At the r2SCAN level, LaLuNb2O8 (Cm) (+1% biaxial strain in the (001) plane) shows a softest optical mode frequency at q = 0 (negative if unstable) of -40.53 cm⁻¹, a direction-averaged optical dielectric constant of 4.842 and a long-wavelength index of refraction (isotropic average) of 2.200.

According to r2SCAN, Sn2Co2Sr (I4/mmm, no. 139) has a softest optical mode frequency at q = 0 (negative if unstable) of 89.82 cm⁻¹.

At the PBEsol level, Zn2GeO4 (Cmmm) shows a softest optical mode frequency at q = 0 (negative if unstable) of 70.86 cm⁻¹.

According to PET-MAD-S 1.6 (machine-learned potential), Sc4NS3 (Cmmm) has a softest optical mode frequency at q = 0 (negative if unstable) of 146.2 cm⁻¹.

At the PET-OMat-S (machine-learned potential) level, Zn2STe (P-4m2, no. 115) shows a softest optical mode frequency at q = 0 (negative if unstable) of 62.82 cm⁻¹.

According to PET-OMAD-S+D3(BJ) (machine-learned potential), ScBrI2 (C2/m, no. 12) has a softest optical mode frequency at q = 0 (negative if unstable) of 40.19 cm⁻¹.

According to PET-OMat-S (machine-learned potential), Si5Ge3Sn2 (R3m, no. 160) (at 4 GPa) has a softest optical mode frequency at q = 0 (negative if unstable) of 32.71 cm⁻¹.

According to r²SCAN+D3(BJ), VReS3Se (P3m1, no. 156) has a softest optical mode frequency at q = 0 (negative if unstable) of 37.36 cm⁻¹.